First-principles data

LDA predicts that GaAlIn2Se6 (P1, No. 1) (remark: doubtful: it includes the strain energy of another functional's geometry) has an enthalpy of mixing ΔH_mix from the Cc end members InGaSe3 and InAlSe3 of 0.387 meV/atom.